Computed values

compound	system	method	remark	result
β-Si3N4(0001) slab terminated by 6.0 NH2 and 6.0 NH per square nanometer of surface	surface N atom (bonded to 2 H and Si, and to Hf of the adsorbate; donating an H bond to N; level with the adsorbate-free surface's top heavy atom; one of 3 alike) beside the adsorbed product of the step N-H* + HfI4 → N-HfI3* + HI, coverage = 0.67/nm2	HSE06 ΔSCF on r²SCAN+rVV10 geometries	its lab check passed, but had no case like this; the product may have lower forms	BE(N 1s) relative to E_vac of the surface prior to adsorption (single-line experimental calibration) 402.22 eV; ΔEB(N 1s) relative to the substrate line 1.78 eV
α-cristobalite SiO2(101) with 4.9 single silanols per nm²	N atom (in C3H10NOSi; bonded to 2 C and Si; accepting an H bond from O) of the adsorbed product of the step O-SiMe2(NMe2)* + H2O → O-SiMe(NMe2)(OH)* + CH4 (earlier: SiMe2(NMe2)2 binds at O-H and loses NMe2 as HNMe2), coverage 0.61 per nm²	HSE06 ΔSCF on r²SCAN+rVV10 geometries	its lab check passed, but had no case like this; the product may have lower forms	BE(N 1s) relative to E_vac of the surface prior to adsorption (single-line experimental calibration) 404.30 eV